Simulation summary

Q: What does optB88-vdW//rev-vdW-DF2 give for H(ads) on Ru(0001) precovered with C5H5 at 1.3 groups/nm² (supercell area of 1.59 nm²) (remark: the same calculation in rev-vdW-DF2 missed its lab check on clean surfaces; the clean surface's cell may differ in width)?
A: The change in adsorption energy relative to the clean surface (positive = weaker binding) is 0.01 eV.